Calculated properties

Formula  Space group  System  Functional  Remark  Result
BaCr2As2  I4/mmm  -  DFT-PBEsol  not the ground state  heat of formation -0.45 eV/atom
AlBP2  -  sheet  DFT-PBE  -  electron affinity χ 3.58 eV